When the reaction HF(g) → F(surface) + 1/2 H2(g) on molybdenum (110) surface, bare before adsorption, with 4.8 × 10¹⁴ F atoms/cm² adsorbed (0.84 nm² surface cell) is calculated with RPBE//r²SCAN+rVV10 (remark: r2SCAN+rVV10 missed its lab check), the mean energy of reaction for building up this coverage from zero is -0.98 eV.